DFT results

Formula; Symmetry; Theory; Remark; Energy of formation [eV/atom]
HfNb2TaN4; P3m1, no. 156; PET-OMat-S (machine-learned potential); -; -1.3
Mg6IrCu2; P-3m1, no. 164; LAK; -; -0.1
CaHfCu2; P4/mmm; DFT-HSE06; -; 0.0
Al3NP2; P-4m2, no. 115; DFT-r2SCAN; -; -0.8
Zn5GaSn; P4/mmm, no. 123; DFT-r2SCAN; -; 0.2
Sc2Co2MnRuGe4; C222, no. 21; DFT-PBEsol; not the ground state; -0.5
W2HfSi2C5; P3m1, no. 156; optB88-vdW; -; 0.2
Ba2Sr2Ag4SbAs3; Cm, no. 8; DFT-r2SCAN; -; -0.9
Al4BNP4; R3m, no. 160; DFT-PBEsol; -; -0.4
In2Al2PSb2As; C2, no. 5; PET-OMAD-S (machine-learned potential); -; -0.2
Hf4AlC2As; P-6m2, no. 187; DFT-PBEsol; -; -0.9
AgIn; Amm2, no. 38; DFT-HSE06; -; 0.0